a Pca2_1 ZrO$_2$ (001) slab in vacuum (2 cation layers) (polar axis ∥ c, 1×2 cell (53 Å²), 1 O²⁻ per cell adsorbed on the (+) face and as many removed from the (−) face, signs from as-cut P) was studied in r2SCAN+rVV10 (remark: not checked against measurements; the film left that phase as it relaxed, and what it became depends on the search), where its average bond length of 4-fold coordinated O at the positive polar surface equals 2.22 Å and its average Bader charge of O_4c on the P+ surface equals -1.38 e.